Computed values

RbSiSe3 [P-1] was studied in r2SCAN+rVV10, where its average Bader charge of Rb equals 0.82 e, its average Bader charge of Si equals 2.19 e and its average Bader charge of Se equals -1.00 e.
Within r2SCAN, Hf₂TiNbN [P4/mmm] is found to have a volume of 16.5 Å³/atom.
Within r2SCAN, K₂AmF₆ [Immm] is found to have a magnetic moment of 0.00 Bohr magnetons per atom.
Within r2SCAN, SrPdAgSi₂ [I-4m2] is found to have a D(E_F) of 0.40 per eV per atom.